Within r²SCAN with semicore states, an In atom (bonded to 5 O at 2.05 to 2.22 Å) in amorphous InGaZnO4 quenched at 270 K/ps (defect-free, melt-quenched sample 2) (remark: such values missed their lab check, which had only other elements; a learned potential made the glass; the sign means little, as η is near 1) is found to have a quadrupole coupling C_Q of ¹¹⁵In of 265 MHz.
An In atom (neighbours O at 2.04, 2.07, 2.11, 2.17 and 2.56 Å; nearest metal Ga at 3.22 Å; 2.47 Å from the defect) at an O vacancy (charge +2; the missing O was bonded to 3 In; nearest metals In at 2.1 Å, In at 2.4 Å, In at 2.5 Å, Ga at 3.1 Å and Zn at 3.5 Å) in a-In–Ga–Zn–O with cation ratio In:Ga:Zn = 5:1:3 was studied in HSE06 on r²SCAN geometries (remark: such values missed their lab check, which had only other elements; a learned potential made the glass), where its quadrupole coupling C_Q of ¹¹⁵In equals 319 MHz and its field-gradient asymmetry η equals 0.31.